Computed values

| formula | symmetry | system | method | remark | result | experiment |
|---|---|---|---|---|---|---|
| RbNa2H3 | Immm | +1.5% strain along the [001] axis, no transverse cell relaxation | LDA | - | energy relative to the unstrained cell 0.107 meV/atom; uniaxial stress, positive in tension 0.606 GPa | - |
| MoS2 | P-6m2 | - | AFQMC | - | cohesive energy 5.265 eV/atom | MoS2 (P63/mmc): cohesive energy = 5.18 eV per atom |
| Ba2AuAs | R-3m | - | GGA-PBEsol | doubtful | mean electronic relative permittivity 13.20; long-wavelength refractive index (mean over directions) 3.634 | - |
| Sr2Cd4AlInSi2 | C2 | - | r2SCAN+D4 | - | volume 23.6 Å³/atom | - |
| half-Heusler TiPtGe | - | - | GGA-PBEsol | - | bulk modulus 168 GPa | - |
| TiSiC2 | R3m | +1% equibiaxial strain in (0001) | r²SCAN | - | theoretical smallest direct gap 1.436 eV | - |
| Li2CdSnBr6 | R3 | - | GGA-PBEsol | - | volume 26.7 Å³/atom | - |
| SrCa2Te3 | P-3m1 | - | r²SCAN | - | volume 34.3 Å³/atom | - |
| In2GaSbAs2 | Imm2 | - | r²SCAN | - | density 5.537 g/cm³; mean distance to the nearest neighbour 2.556 Å; lattice constant a 4.326 Å; lattice constant b 12.91 Å; lattice constant c 6.135 Å; mean distance from the Sb site to its 4 nearest neighbours 2.737 Å | - |
| ZnHgIn2F10 | P-1 | - | PET-MAD-S 1.6 (machine-learned potential) | - | energy of formation -2.46 eV/atom | - |
| TiWS2Te2 | P-6m2 | - | HSE | doubtful: it includes the strain energy of another functional's geometry | energy of formation -0.70 eV/atom | - |
| Y2AgGa | P4/mmm | same cell size and shape as Y2CuGa | MS2 | - | density of states within about 0.2 eV of the Fermi level 0.637 states/eV per atom; mean Fermi velocity 3.748 10⁵ m/s | - |
| Pd7PtB4 | Cm | - | r²SCAN | - | energy of formation -0.30 eV/atom | - |
| Cs2AlH5 | P4/mmm | - | HSE12 | - | lowest optical phonon at the zone centre (negative if imaginary) 44.37 cm⁻¹ | - |
| Sn5Pb3Si2 | Cm | on the lattice of Sn5Ge3Si2 | GGA-PBEsol | - | density of states within about 0.2 eV of the Fermi level 0.095 states/eV per atom | - |
| InAl4As4P | R3m | - | GGA-PBEsol | doubtful | mean electronic relative permittivity 10.02; mean lattice thermal conductivity at 300 K 18.25 W/(m K); lattice thermal conductivity across the c axis at 300 K 23.36 W/(m K); lattice thermal conductivity along the c axis at 300 K 8.042 W/(m K); mean lattice thermal conductivity at 300 K with a single isotope of each element 18.26 W/(m K); long-wavelength refractive index (mean over directions) 3.165 | - |